First-principles data

Task: estimate the r²SCAN result for the 12 O atoms (those within 4 Å of the defect) at an O vacancy (charge 0; the missing O was bonded to 3 Ga; nearest metals Ga at 1.4 Å, Ga at 1.6 Å, Ga at 2.0 Å, Zn at 3.4 Å and Ga at 3.5 Å) in a-GaZnO (Ga:Zn = 2:1) (remark: not checked against measurements; a learned potential made the glass).
Answer: average initial-state O 1s core-level binding energy shift relative to the same atoms in the defect-free structure -0.03 eV

Task: estimate the harmonic transition-state theory on r2SCAN+rVV10//rev-vdW-DF2 result for the reaction IrCp(CO)2* → Ir(CO)2* + (Cp)* on Ir(211) precovered with 5.5 H per nm² (1.82 nm² cell) (remark: the same calculation in rev-vdW-DF2 missed its lab check on clean surfaces' barriers; an adsorbate's ring lies on the surface, and has nearly left its metal; the saddle is mainly another motion than the bond's breaking; may be too fast, as any rise to the separated fragments isn't counted).
Answer: log10 of the forward rate constant in s⁻¹ at 200 °C 11.3, log10 of the forward rate constant in s⁻¹ at 300 °C 11.7 and log10 of the forward rate constant in s⁻¹ at 400 °C 11.9

Task: estimate the PBEsol on rescaled r2SCAN geometries result for the germanium–oxygen pair, where germanium replaces silicon and oxygen is displaced from the center of a vacant nickel site, in NiSi (Pnma) (MnP-type, 96-site supercell, pair separation 4.56 Å, lattice-site separation 3.48 Å, no common host neighbors, O coordinated by 3 Si) (remark: not checked against measurements; may include binding to the vacancy beside O).
Answer: binding energy Eb (positive values indicate an attractive interaction) -0.018 eV

Q: What does harmonic transition-state theory on RPBE//rev-vdW-DF2 give for the reaction SiH3N(CH3)2* → SiH2N(CH3)2* + H* on Ni-terminated δ-Ni2Si(100) (axes b < a < c) precovered with 5.7 Cl per nm² (in-plane cell area 1.05 nm²) (remark: the layer rearranges into a higher form than its reference, and a lower one may exist; may be too fast, as any rise to the separated fragments isn't counted)?
A: The log10 of the probability of reaction per impinging gas molecule at 300 °C, provided the layer does not block it is -0.4.